DFT results

compound  space group  method  remark  result
ScWO4  Cmmm  r²SCAN+U  with a gain too small to trust  spin-spiral turn angle between the closest neighbors that turn, measured from collinear alignment 33 °
perovskite GdGaO₃  -  r²SCAN  -  spin-spiral turn angle between the closest neighbors that turn, measured from collinear alignment 0.00 °; spin rotation per unit length along the spiral propagation direction 0 ° per nm